Computed values

| Crystal | Case | Theory | Hydrogen–oxygen distance for the bond that the reaction forms [Å] | H-O Mayer bond order (bond formed by the reaction) |
|---|---|---|---|---|
| reactant complex of the gas-phase protolysis Sc(acac)3 + CH3OH → Sc(CH3O)(acac)2 + Hacac | singlet; Hacac: acetylacetone (enol), acac: acetylacetonate | ωB97X-D3(BJ) | 1.92 | 0.04 |
| product complex (PC) for Nb(CH3O)5 + HCOOH → Nb(CH3O)4(HCOO) + CH3OH (protolysis, gas phase) | singlet state | ωB97X-D3(BJ) | 1.01 | 0.81 |